## 2H-NbS2 (P63/mmc), V substituting for Nb, 1 in 8
HSE06+D3(BJ) results
remark: doubtful: it includes the strain energy of another functional's geometry
substitution energy: -0.35 eV

## Au2Sn (No. 139), (101) surface plane, 13.6 Å film
r2SCAN+SOC results
workfunction: 4.41 eV

## InB5P3As3 (No. 8)
r2SCAN-L results
electronic density of states near the Fermi level (within about 0.4 eV): 0.113 states/eV per atom

## ScBr3, two-dimensional (2D) nanosheet
r2SCAN+rVV10 results
IP: 7.66 eV

## Cu5AuSn2 (No. 38)
r2SCAN results
formation energy per atom: 0.03 eV per atom

## Cd4ZnS4Te (R3m)
PET-OMAD-S+D3(BJ) (machine-learned potential) results
min. optical phonon freq. at Γ (imag. as negative): 21.09 cm-1

## luzonite Cu3AsS4, As-site Ga, 1 in 5
SOGGA results
remark: doubtful: it includes the strain energy of another functional's geometry
substitution energy: -1.64 eV

## Mg2YPd (Cmcm), (001) surface, 4.1 Å film
r2SCAN results
electronic density of states near the Fermi level (within about 0.2 eV): 0.881 states/eV per atom

## CaPdMnGe2 (I-4m2), (100) surface, 8.3 Å film
HSE06 results
remark: doubtful
electron spin polarization in an energy window around E_F: 10.16 %

## ZrIrGa5 (No. 123), neutral Ir-on-Ga antisite (11-fold site), 28-atom cell, from the pure elements
r2SCAN results
energy of formation: -0.16 eV

## Ti5Mo3C2N2 (No. 5), C-site P (next to 3 Mo and 3 Ti), 1 in 6
PET-OMAD-S (machine-learned potential) results
substitution energy: 1.68 eV

## Fr4OCl2, (100)-oriented slab, about 14 Å thick (on the ordered crystal's own axes)
optPBE-vdW results
IP: 2.36 eV